When a neutral Cu vacancy in PtCuTe4 (P2/m) (48-atom cell, from the pure elements) is calculated with PBEsol, the formation energy is 0.70 eV.

We ran HSEsol on the MgHgZn2S4(11-20) surface (No. 160) (9.8-Å-thick slab) and found that its electron affinity is 3.73 eV.

We ran PBEsol on Ge at the B position in In3BN4 (No. 215) (substituted fraction x = 1/8) and found that its substitution energy is 0.16 eV.

We ran r2SCAN+SOC on the (010) surface of MnP-type IrSi (Pnma) (6.5 Å film) and found that its density of states within about 0.2 eV of the Fermi level is 0.451 states/eV per atom.

We ran HISS on Ir4YBiO12 (No. 12) (remark: doubtful: this method may have relaxed the cell to another structure than the given one) and found that its energy of mixing from Ir2BiO6 and Ir2YO6 in the P-31m structure is -2.784 meV/atom.

When the (100) surface of Co3Ag2Al (C2/m) (4.1 Å film) is calculated with r²SCAN, the calculated band gap is 0.00 eV.

We ran r²SCAN on a neutral Se vacancy (site 1 of 2) in Zn8S5Se2Te (P3m1) (48-atom cell) and found that its calculated widest gap near the Fermi level is 0.593 eV and its calculated gap between filled and empty levels is 0.593 eV.

We ran LDA on the (110) surface of CsPdBr3 (C2/c) (19.0 Å film) (remark: doubtful: it includes the strain energy of another functional's geometry) and found that its surface energy is 0.19 J/m².

When a neutral vacant Sb site (site 1 of 5) in In6AsSb5 (No. 99) (supercell of 24 atoms) is calculated with HISS, the density of states within about 0.4 eV of the Fermi level is 0.344 states/eV per atom.

When neutral antisite Ti on the As sublattice (next to 3 Ti and 3 Zr) in Zr3TiSb2As2 (No. 156) (vs. pure elements, 32 atoms/cell) is calculated with PBEsol, the formation energy is 4.23 eV.

We ran r²SCAN on C at the N position in ordered Hf0.5Zr0.5N (No. 187) (5.56% C substitution) and found that its lattice constant a is 3.169 Å, its lattice constant c is 5.465 Å, its mean distance from the doped site to its 6 nearest neighbours is 2.275 Å and its change in volume per atom is 0.447 %.

We ran r²SCAN on Ni substituting for Ti in orthorhombic LaTiO3 (Pnma) (1 in 8) and found that its spin polarisation near the Fermi level is 36.88 %, its net spin moment of the cell is 5.77 μB and its largest spin moment on one atom is 1.654 μB.

We ran r²SCAN on Ge2CSn3Si2 (No. 8) and found that its volume is 22.6 Å³ per atom.

We ran PBEsol on the Mg3RhAg2(101) surface (No. 123) (9.1-Å-thick slab) and found that its calculated band gap is 0.00 eV.

When Mg2Cd2HgSeTe4 (No. 5) is calculated with r²SCAN, the electron effective mass is 0.13 electron masses.

We ran HSE06 on neutral antisite Pt on the Ga sublattice (site 2 of 3) in Ca2PtZn3Ga4 (No. 115) (vs. pure elements, 30 atoms/cell) (remark: doubtful: it includes the strain energy of another functional's geometry) and found that its formation energy is -1.23 eV.